Simulation summary

| compound | case | method | remark | specific resistance added to the clean boundary's [fΩ m²] | specific resistance [fΩ m²] | mean electron reflection probability [%] | Landauer conductance per area [×10¹⁵ S/m²] |
|---|---|---|---|---|---|---|---|
| Sc at the Σ5 (210)[001] symmetric tilt grain boundary in fcc Ir | substituted for Ir, areal solute concentration 6.05 atoms/nm² | LAK + Landauer transport | the same calculation in r2SCAN missed its lab check on pure metals' clean boundaries; may not be converged | 0.511 | 0.996 | 66.8 | 0.6711 |
| W-on-Al substitutional defect at a CsCl-type RuAl Σ5 (310)[001] symmetric tilt CSL boundary | solute concentration per unit boundary area: 3.55 nm⁻² | LAK + Landauer transport | the same calculation in r2SCAN missed its lab check on pure metals' clean boundaries; the solute hardly binds there; the solute's site lies off the boundary plane; may not be converged | 0.16 | 2.73 | 78.0 | 0.2861 |